Calculated properties

Q: What does r2SCAN give for self-trapped holes (a peroxide at charge +2) in amorphous In-Ga-Zn oxide (In:Ga:Zn = 1:2:1) (Fermi level at the conduction band minimum, against the perfect film) (remark: a learned potential made the glass; not checked against measurements, and a related check on crystals missed)?
A: The standard deviation over sites at the top of the valence band of the formation energy (charge +2) is 0.47 eV.

Task: estimate the r²SCAN+rVV10 result for Pca21-phase HfO2 doped with 3.12% Gd and 3.12% Sc (cation-site basis) and containing 1.56% compensating O vacancies (O-site basis) (stress-free, one quasi-random Hf30GdScO63 cell) (remark: not checked against measurements).
Answer: polycrystalline bulk modulus in the Hill approximation 223 GPa and Hill shear modulus, GH 112 GPa

Task: estimate the HSE06 ΔSCF on r²SCAN+rVV10 geometries result for a surface N atom (bonded to H and Al, and to Si of the adsorbate; level with the adsorbate-free surface's top heavy atom) beside the adsorbed product of the step N-H* + SiH2Cl2 → N-SiH2Cl* + HCl on AlN (10-10) face with all top aluminum sites singly occupied by NH2 and all top nitrogen sites singly occupied by hydrogen (coverage 1.08 per nm²) (remark: its lab check passed, but had no case like this; the product may have lower forms).
Answer: N 1s binding energy (referenced to the vacuum level of the adsorbate-free surface, calibrated to one measured line) 400.96 eV and ΔEB(N 1s) relative to the substrate line 0.02 eV

Q: What does rev-vdW-DF2//r²SCAN+rVV10 give for atomic Cl adsorbed on aminated monoclinic HfO2(001), with 3.8 bridging NH2 and 3.8 bridging OH per nm² (coverage 0.95 per nm²) (remark: not checked against measurements; the surface is metastable, as it has a lower form)?
A: The adsorption energy, defined as E(adsorbate/surface) − E(surface) − E(free adsorbate) is -1.52 eV and the adsorption energy per half Cl2 molecule consumed, free Cl2 as reference is -0.10 eV.

Q: What does transition-state theory on rev-vdW-DF2//r²SCAN+rVV10 give for the reaction O-H* + HfCl4 → O-HfCl3* + HCl at a full inhibitor layer of butanethiol (bound by BuSH + OH* → C4H9S* + H2O; 5.2 per nm²) on a-InGaZnO4 with a surface OH coverage of 6.9 per nm² (1.16 nm² cell, gas at 10 Pa) (remark: not checked against measurements; a higher saddle may lie on the way; from a constrained structure, not a true saddle; one patch of a glass that a learned potential made; the slab has a lower form; the true top may be higher; with estimated vibrations)?
A: The log10(k/s⁻¹) from the adsorbed state at 250 °C is 3.2.

Task: estimate the rev-vdW-DF2 result for the reaction Hhfac* → hfac* + H* on Ir(111) (Hhfac: hexafluoroacetylacetone (enol), hfac: hexafluoroacetylacetonate).
Answer: r(O···H) of the scissile bond in the transition structure 1.40 Å, abs(ν_imag) at the TS, rigid slab 1076 cm⁻¹, net Bader charge of the adsorbate at the transition state -0.68 e and change in forward activation energy on including zero-point energy -0.17 eV

Task: estimate the r2SCAN result for the Sb–N complex (Sb_Si–N_i) in Si-I (net spin 1 μB at charge +1 and 0 μB at charge 0) (remark: the carrier changes its orbital on the way; from an extrapolated curve; such barriers missed their lab check, and real ones can be far lower).
Answer: hole capture barrier Eb (classical, CCD, initial charge state q = 0) 0.03 eV

Q: What does RPBE//rev-vdW-DF2 give for the surface reaction MoH(ads) → Mo(ads) + H(ads) on Mo(111) (remark: this method puts whole depositions too far uphill)?
A: The energy change of the surface reaction, each species adsorbed on its own is 0.08 eV.

Task: estimate the PBEsol on HSE06 geometries result for an O vacancy (charge +2; 1.5 Å into the monoclinic HfO2 from the interface; nearest its centre are O at 1.9 Å, Hf at 2.3 Å and Hf at 2.3 Å) in a stack of monoclinic HfO2(001) on amorphous SiO2 (remark: atoms' shifts narrowly missed their lab check; one small model of the interface).
Answer: defect-induced ΔEB(O 1s) (initial state, averaged over 2 atoms 3.5 Å from the defect center) 0.65 eV, initial-state contribution to the defect-induced O 1s binding-energy shift of an atom 3.6 Å from the defect's center 0.59 eV and initial-state contribution to the defect-induced Hf 4f binding-energy shift of an atom 3.9 Å from the defect's center 0.42 eV

Task: estimate the rev-vdW-DF2 result for the reaction CHCHCCHCHO* → CHCHCCHCO* + H* on Cu(111) (remark: this method missed its lab check).
Answer: activation energy from the adsorbed reactant 0.85 eV

Q: What does PBEsol (partly with r²SCAN force constants) + T-matrix and Boltzmann transport give for O-site N in rock-salt MgO (charge +1, 2 unpaired electrons, no free-carrier scattering, 1e20 defects/cm³) (remark: the same calculation in r2SCAN missed its lab check on dopants that give free carriers; leaves out scattering by the defect's spin or reorientation; sensitive to a small gap between the defect's levels)?
A: The average phonon-defect relaxation rate 1/τ at 2 THz, mass mismatch only is 0.00060 ns⁻¹, the average phonon-defect relaxation rate 1/τ at 3 THz, mass mismatch only is 0.0029 ns⁻¹, the average phonon-defect relaxation rate 1/τ at 4 THz, mass mismatch only is 0.0087 ns⁻¹, the average phonon-defect relaxation rate 1/τ at 6 THz, mass mismatch only is 0.037 ns⁻¹, the average phonon-defect relaxation rate 1/τ at 8 THz, mass mismatch only is 0.057 ns⁻¹ and the average phonon-defect relaxation rate 1/τ at 12 THz, mass mismatch only is 3.9 ns⁻¹.

Q: What does LAK on r²SCAN geometries give for an O atom (bonded to 4 In; 3.50 Å from the defect) at interstitial H (charge -1; as a hydroxyl; nearest metals In at 2.6 Å, In at 2.6 Å, Zn at 2.7 Å, In at 2.8 Å and In at 2.8 Å) in amorphous In-Ga-Zn-O (In:Ga:Zn = 4:1:1) (remark: such values missed their lab check; a learned potential made the glass; metals trap two of the electrons, and in HSE06 such forms are almost never as stable as charge +1; the sign means little, as η is near 1)?
A: The ¹⁷O C_Q is -2.57 MHz.

Q: What does CCSD(T)//PBE0-D3(BJ) give for the gas-phase reaction [InH2F]2 → 2 InH2F (remark: not checked against measurements)?
A: The dissociation enthalpy (T = 298 K) is 195.8 kJ mol⁻¹.

Task: estimate the ωB97M-V//ωB97X-D3(BJ) result for the gas-phase dissociative ionization e⁻ + HCO → CO + H⁺ + 2 e⁻ (remark: not checked against measurements).
Answer: Eth (thermochemical, 0 K) 14.07 eV

Q: What does r²SCAN+rVV10 give for one NH3 molecule in amorphous SiC:H dielectric whose H atomic fraction is 42% (represented by Si40C44H60) (at one cell's bottleneck, in a ring of 9 Si and 9 C atoms, centred 1.63 Å from the nearest atom of the undisturbed glass, closest contact H to H 1.81 Å, at the transition state) (remark: the glass is a bond-switching model)?
A: The q_Bader(molecule) is -0.01 e, the r_max (longest bond in the molecule) is 1.022 Å, the largest atomic displacement u_max (glass atoms only) is 2.09 Å and the glass strain energy is 1.13 eV.

Task: estimate the PBEsol (partly with r²SCAN force constants) + T-matrix and Boltzmann transport result for Si-site Ru in zinc-blende CSi (neutral, 1e20 defects/cm³) (remark: the same calculation in r2SCAN missed its lab check; may not be converged in the phonon mesh; from a small supercell, whose images affect the defect strongly).
Answer: reduction in lattice thermal conductivity at room temperature 58 % and Δ(1/κ) at room temperature 2.9 m K/kW

Q: What does transition-state theory on RPBE with PBEsol's prefactor give for a single Mo adatom at an A step (with a square microfacet) of Rh(111) (remark: the same calculation in r2SCAN+rVV10 missed its lab check on barriers; the adatom is metastable, as it's lower once it enters or rearranges the surface)?
A: The terrace diffusion hop rate per path at 25 °C is 290000 s⁻¹, the terrace diffusion hop rate per path at 100 °C is 7.6e+06 s⁻¹, the terrace diffusion hop rate per path at 250 °C is 3.2e+08 s⁻¹ and the terrace diffusion hop rate per path at 400 °C is 2.6e+09 s⁻¹.

Q: What does r²SCAN + dilute-defect thermodynamics give for the Co vacancy in CoSi in P213 (remark: this method missed its lab check on diffusion in compounds)?
A: The apparent defect formation energy at 300 °C, stoichiometric composition is 1.10 eV, the E_f^eff (300 °C, 0.2 at.% excess Co) is 1.65 eV and the E_f^eff (300 °C, 0.2 at.% excess Si) is 0.00 eV.

Task: estimate the r²SCAN + Landauer transport result for interstitial O at the Σ3 (112)[1-10] symmetric tilt grain boundary in CsCl-type RuAl (2.29 solute atoms per nm²) (remark: this method missed its lab check on pure metals' clean boundaries).
Answer: solute-induced increase in specific grain boundary resistance 0.302 fΩ m², RA 0.957 fΩ m², R̄ 56.7 % and Landauer conductance per unit cross-sectional area 0.5924 ×10¹⁵ S/m²

Task: estimate the r2SCAN result for interfacial Re in the Cu(111)/Si3N4(0001) coincidence interface (beta polymorph of Si3N4) (one solute atom per 0.50 nm², matched at 9:1 surface cells, rotated by 0°, Si3N4 strained by -0.3% and -0.3%) (remark: not checked against measurements; an idealized interface, with no sites tried inside the Si3N4; the conductor would break within itself first; the fracture surfaces are metastable).
Answer: ΔE_seg (free surface) for a solute moving from a bulk Cu substitutional site onto the Cu fracture surface, negative if bound 0.08 eV

Q: What does optB88-vdW//rev-vdW-DF2 give for adsorbed layer of H atoms on Al/Co-terminated CoAl(110) (0.91 nm² cell) (remark: not checked against measurements)?
A: The mean energy of formation per adsorbate from H2(g) at 1.1 per nm² is -0.68 eV, the mean energy of formation per adsorbate from H2(g) at 4.4 per nm² is -0.67 eV, the mean energy of formation per adsorbate from H2(g) at 6.6 per nm² is -0.64 eV, the mean energy of formation per adsorbate from H2(g) at 8.8 per nm² is -0.62 eV, the mean energy of formation per adsorbate from H2(g) at 13.2 per nm² is -0.48 eV and the mean energy of formation per adsorbate from H2(g) at 15.4 per nm² is -0.43 eV.

Task: estimate the transition-state theory on ωB97M(2)//PBE0-D3(BJ) result for the gas-phase reaction GaH2(nPr) → GaH + C3H8 (remark: not checked against measurements).
Answer: common logarithm of the unimolecular rate coefficient in the high-pressure limit (s⁻¹), 200 °C -13.5, common logarithm of the unimolecular rate coefficient in the high-pressure limit (s⁻¹), 300 °C -8.8 and common logarithm of the unimolecular rate coefficient in the high-pressure limit (s⁻¹), 400 °C -5.6

Task: estimate the LAK on r²SCAN geometries result for an In atom (bonded to 6 O; 3.53 Å from the defect) at interstitial H (charge +1; as a hydroxyl; nearest metals In at 2.6 Å, In at 2.6 Å, In at 2.8 Å, In at 2.8 Å and In at 3.5 Å) in a-In2O3 (remark: such values missed their lab check, which had only other elements; a learned potential made the glass).
Answer: C_Q(¹¹⁵In) 143 MHz

Q: What does r²SCAN-D4/SMD//B3LYP-D4 give for the hydrolysis of the Si-Si bond in SiF3-SiH3 (a cluster model of silicon) in aqueous solution (3 further explicit waters, in pure water, associative path) (remark: this method missed its lab check)?
A: The Gibbs free energy barrier at 25 °C (largest rise from the reactants or any preceding minimum) is 87.8 kJ mol⁻¹ and the log10 of the pseudo-first-order Eyring rate constant per bond in s⁻¹ at 25 °C in pure water is -2.6.

Task: estimate the ωB97M-V/SMD//B3LYP-D4 result for the aqueous cleavage of the Si-H bond of Si(AsH2)(SiH3)(OH)-H (a cluster model of silicon with arsenic) by water (3 further explicit waters, in pure water, associative path) (remark: this method missed its lab check).
Answer: G_rel of the reactant complex (RC) at 25 °C, with the infinitely separated reactants set to zero 15.9 kJ mol⁻¹, ΔG_TS1 vs. isolated reactants (Si–O bond making plus 2 H transfers, T = 25 °C) 100.6 kJ mol⁻¹, ΔG(INT) vs. separated reactants (adduct, 25 °C) 98.5 kJ mol⁻¹, ΔG(separated reactants → TS2) for Si–H bond cleavage with transfer of H at 25 °C 101.5 kJ mol⁻¹ and ΔG of the product complex vs. separated reactants (25 °C) -67.7 kJ mol⁻¹

Q: What does r²SCAN-D4//PBE0-D3(BJ) give for the gas-phase reaction GeCl(OH)3 → Ge(OH)3 + Cl?
A: The bond dissociation enthalpy at 298 K is 393.4 kJ mol⁻¹.

Task: estimate the HSE06+D3(BJ) result for a Se vacancy with added H near the interface of amorphous HfO2 on monolayer WSe2 (1.6 Å into the monolayer WSe2 from interface 1) (remark: one site in one model; shallow levels aren't counted; the passivant doesn't stay bonded at the defect; its depth differs with its charge).
Answer: stable charge state with the Fermi level at the VBM of monolayer WSe2 1 e and energetically favored charge state for a Fermi energy at the bottom of the conduction band of single-layer WSe2 -2 e

Q: What does r²SCAN+SOC + Boltzmann transport with a constant mean free path give for BaIn9Ir2 in P6/mmm (r2SCAN structure) (remark: the same calculation in r2SCAN missed its lab check)?
A: The ordinary RH at 295 K (H ∥ a, low-field limit, negative if electron-like) is 17.0 ×10⁻¹⁰ m³/C, the weak-field ordinary Hall constant at 295 K for a c-axis field (positive if hole-like) is 1.76 ×10⁻¹⁰ m³/C and the directional mean of the ordinary Hall coefficient for ωcτ ≪ 1 at 295 K (RH < 0 for electrons) is 11.9 ×10⁻¹⁰ m³/C.

Task: estimate the LAK on r²SCAN geometries result for an O atom (neighbours Zn at 1.92 Å (which has 5 O), In at 2.09 Å (6 O), In at 2.14 Å (5 O), Zn at 2.14 Å (5 O); 2.5 Å from the defect) at interstitial H (charge 0; as H on metal; nearest metals Zn at 1.7 Å, In at 2.2 Å, Zn at 2.3 Å, Zn at 2.7 Å and In at 3.2 Å) in a-In-Zn-O (cation ratio In:Zn = 1:2) (remark: a learned potential made the glass; the structure isn't a minimum in HSE06; this form is never the stable one in HSE06).
Answer: ¹⁷O Fermi contact term -12.8 MHz, ¹⁷O HFC tensor principal value of least magnitude 1.7 MHz, principal ¹⁷O HFCC (middle in magnitude) 1.7 MHz and ¹⁷O hyperfine principal value (largest in magnitude) -41.9 MHz

Task: estimate the ωB97M-V//ωB97X-D3(BJ) result for the gas-phase dissociative electron attachment e⁻ + WCl3(OH) → WCl2(OH) + Cl⁻ (remark: not checked against measurements).
Answer: Eth (thermochemical, 0 K) 0.18 eV

Q: What does scalar-relativistic r²SCAN give for an isolated pair of neutral Li and Mn atoms (lowest electronic state found, relative to the separate atoms) (remark: not checked against measurements)?
A: The two-body interaction energy at 0.7 Å separation is 65.51 eV, the two-body interaction energy at 0.8 Å separation is 39.81 eV, the two-body interaction energy at 0.9 Å separation is 24.53 eV, the two-body interaction energy at 1 Å separation is 15.72 eV, the two-body interaction energy at 1.1 Å separation is 10.65 eV and the two-body interaction energy at 1.2 Å separation is 7.727 eV.

Task: estimate the RPBE//rev-vdW-DF2 result for CH3C(CH2)CH3* → CH3C(CH2)CH2* + H* on Ru(0001) (remark: not checked against measurements).
Answer: energy change of the surface reaction, each species adsorbed on its own -0.26 eV